gas-phase dissociative electron attachment e⁻ + RhCp(C2H4)2 → Rh(C2H4)2 + Cp⁻ by PBE0-D3(BJ)//ωB97X-D3(BJ) (remark: not checked against measurements) → Eth (thermochemical, 0 K) 1.62 eV
amorphous InZnO_x (In/Zn = 1/1), In atom (neighbours O at 2.14, 2.17, 2.19, 2.19, 2.20 and 2.32 Å; nearest metal Zn at 3.10 Å; 4.38 Å from the defect) at interstitial H (charge 0; as H on metal; nearest metals Zn at 1.7 Å, Zn at 1.9 Å, Zn at 2.5 Å, Zn at 3.1 Å and Zn at 3.1 Å) by HSE06 on r2SCAN geometries (remark: a learned potential made the glass; the structure isn't a minimum in HSE06; this form is never the stable one in HSE06) → site-projected s spin magnetisation (PAW sphere) -0.001 electrons, atomic p spin population (PAW sphere) 0.000 electrons, local d spin magnetization in the PAW sphere 0.001 electrons
amorphous In-Ga-Zn oxide (In:Ga:Zn = 4:1:1), O atom (bonded to 4 In; 2.54 Å from the defect) (the higher in coupling of 2 such) at interstitial H (charge -1; as H on metal; nearest metals In at 1.7 Å, In at 2.1 Å, In at 3.1 Å, Ga at 3.2 Å and Ga at 3.4 Å) by r2SCAN meta-GGA (remark: such values missed their lab check; a learned potential made the glass; usually not the lowest form at this charge) → ¹⁷O quadrupole coupling constant (C_Q) 3.34 MHz, electric field gradient asymmetry parameter 0.35
amorphous InGaZnO4 (cooled at 270 K/ps), Ga atom (bonded to 4 O; 3.31 Å from the defect) at an O vacancy (charge 0; the missing O was bonded to 2 In and 2 Zn; nearest metals In at 1.4 Å, Zn at 2.0 Å, Zn at 2.0 Å, Zn at 3.3 Å and Ga at 3.3 Å) by r2SCAN meta-GGA (remark: such values missed their lab check; a learned potential made the glass; the structure isn't a minimum in HSE06; includes a lasting rearrangement of the glass; the sign means little, as η is near 1) → quadrupole interaction constant C_Q of the ⁷¹Ga nucleus -12.9 MHz, electric field gradient asymmetry parameter 0.94
Pca2₁ ZrO2 with In on 12.5% and Ta on 12.5% of the cation sites, unstressed, one Zr24In4Ta4O64 SQS, uniform polarization inversion, SA-type oxygen displacement across the cation planes, Pbcm structure on the path by HSE06 on r2SCAN+rVV10 geometries → calculated E_gap (at the transition state) 5.12 eV
gaseous AlH(NEtMe2), name: (ethyldimethylamine)hydridoaluminium by ωB97X-D3(BJ) → Hirshfeld charge on Al -0.04 e, Hirshfeld atomic charge of the terminal H on the Al centre -0.23 e, Hirshfeld charge on the ethyldimethylamine ligand 0.26 e
gas-phase oxidative addition Ir(EtCp)(CO) + H2 → IrH2(EtCp)(CO) by PW6B95-D3(BJ)//ωB97X-D3(BJ) (remark: the same calculation in ωB97M-V missed its lab check on transition metals' reaction enthalpies; strong spin-orbit coupling is left out) → ΔHr(T = 298 K) -236.0 kJ mol⁻¹
pair of neutral N and Ar atoms in vacuum, lowest-energy electronic solution found, vs. two non-interacting atoms by scalar-relativistic r2SCAN (remark: not checked against measurements) → interaction energy at a separation of 0.35 Å 860.3 eV, interaction energy at a separation of 0.4 Å 619.8 eV, interaction energy at a separation of 0.45 Å 463.4 eV, interaction energy at a separation of 0.5 Å 357.1 eV, interaction energy at a separation of 0.6 Å 219.7 eV, interaction energy at a separation of 0.7 Å 129.6 eV
WSi2 (tungsten disilicide), [1-11]-oriented step edge on the (110) face, C11b structure, unreconstructed, one layer high, from the vicinal (3 2 -1) surface with terraces 9.8 Å wide, third lowest-energy edge termination in PBEsol at midway chemical potentials, whose least coordinated atom is W with 5 neighbours, with 1 fewer Si atom per period than the crystal and its terraces would have, for the W atom with 5 neighbours within 3.13 Å by DFT (PBEsol) → displacement u⊥ from the bulk lattice site (normal to the vicinal plane, positive outwards) -0.21 Å, mean bond strain with respect to the bulk crystal -3.7 %, centre of gravity of the occupied d states referenced to the Fermi energy -2.02 eV
gas-phase reaction Hf(CH3O)3Cp + Si(OH)2(OSiH3)2 → Hf(OSi(OH)(OSiH3)2)(CH3O)2Cp + CH3OH, second reactant: a molecular model of a geminal silanol; surface modeled: silica by transition-state theory with Eckart tunneling on r2SCAN-D4//ωB97X-D3(BJ) (remark: not checked against measurements; overstated, as the saddle lies below the reactants) → log10 rate constant (cm3 molecule-1 s-1, 100 °C, high-P limit) -12.6, log10 rate constant (cm3 molecule-1 s-1, 200 °C, high-P limit) -13.9, log10 rate constant (cm3 molecule-1 s-1, 300 °C, high-P limit) -14.7, log10 rate constant (cm3 molecule-1 s-1, 400 °C, high-P limit) -15.2
Ge (germanium) (Fd-3m), (111) cleavage through a layer of interstitial H, 3.58 H atoms/nm² (1 per 2 primitive surface cells), charge-neutral supercell, cleaved between atomic layers 2.46 Å apart by r2SCAN+rVV10 on r2SCAN geometries (remark: not checked against measurements; may be of another magnetic state) → W_sep(with H) − W_sep(pure) per H atom for rigid cleavage -2.09 eV, critical stress σc for rigid cleavage, estimated at the r²SCAN peak-stress opening 10.0 GPa, relative change in cohesive strength vs. the pure crystal (estimated at the r2SCAN peak-stress separation) -45.4 %
gas-phase dissociative electron attachment e⁻ + Mo(NMe2)3 → Mo(NMe2)2⁻ + NMe2 by ωB97M-V//ωB97X-D3(BJ) (remark: not checked against measurements) → Eth (thermochemical, 0 K) 2.55 eV
Zr3Cu4Si6 (I4/mmm), r2SCAN structure by r2SCAN+SOC + Boltzmann transport with a constant mean free path (remark: not checked against measurements) → [ρ(B) − ρ(0)]/ρ(0) (orbital, B ⊥ J, mean of three axes, Bλ = 100 T nm) 3.3 %, [ρ(B) − ρ(0)]/ρ(0) (orbital, B ⊥ J, mean of three axes, Bλ = 1000 T nm) 81 %, longitudinal orbital magnetoresistance Δρ/ρ at Bℓ = 100 T nm, averaged over three axes 1.5 %, longitudinal orbital magnetoresistance Δρ/ρ at Bℓ = 1000 T nm, averaged over three axes 22 %
dissociative ionization of gas-phase SbF4 by electron impact to give SbF3⁺ + F + 2e⁻ by r2SCAN-D4//ωB97X-D3(BJ) (remark: not checked against measurements) → Eth (thermochemical, 0 K) 13.69 eV
the gas-phase dissociative electron attachment e⁻ + MePO3H2 → PO(OH)2 + CH3⁻, parent molecule: methylphosphonic acid by CCSD(T)//ωB97X-D3(BJ) (remark: not checked against measurements) → Eth (thermochemical, 0 K) 3.93 eV
Co(CH2CHCH2)(CO) adsorbed on Co/Si-terminated CoSi(100) by rev-vdW-DF2 (remark: this method missed its lab check) → ΔE_form (ref. Co(s), CH4(g), H2O(g), H2(g)) 3.15 eV